Computed values

Task: estimate the r2SCAN + SOC result for Sc₅Fe₂Cu in I4/mcm.
Answer: anisotropy constant K 0.020 MJ/m³ and MAE 0.0099 meV per magnetic atom

Q: What does r2SCAN + SOC give for Zr₂Co₃Ni₄ in Fmmm?
A: The anisotropy constant K is 1.01 MJ/m³, the MAE is 0.24 meV per magnetic atom, the anisotropy field is 5.7 T, the dimensionless magnetic hardness (κ) is 2.54 and the upper bound on (BH)_max is 39 kJ/m³.